Simulation summary

We ran HSE on a (101)-oriented FeBi2 surface (space group I4/mcm, #140) (10.9 Å film) (remark: doubtful: it includes the strain energy of another functional's geometry) and found that its E_surf is 0.35 J/m2.
We ran HSE on a (010)-oriented dicalcium manganate surface (space group Pbam, #55) (13.9 Å film) and found that its net magnetization is 0.43 Bohr magnetons per atom.
We ran rigid-ion Morse (force field) on MgCrAlO4 spinel (space group Imma, #74) and found that its arithmetic mean of the Voigt and Reuss shear moduli is 61.60 GPa, its isotropic Young's modulus in the Voigt–Reuss–Hill (VRH) scheme is 168.0 GPa, its maximum zone-centre phonon frequency ω_max of the modelled cell is 884.6 1/cm, its Hill-averaged Poisson ratio is 0.364, its longitudinal wave velocity of the polycrystalline aggregate is 8.419 km s⁻¹ and its transverse wave speed c_T in a polycrystalline solid is 3.897 km s⁻¹.
When a (100)-oriented BaAg2SiSe2Te2 surface (space group C2, #5) (11.0 Å film) is calculated with GGA-PBEsol (remark: doubtful: the cells may differ in a second way, such as a distortion that only some of them made, so their differences needn't come from the stated change), the conduction band minimum below the vacuum level is 3.90 eV.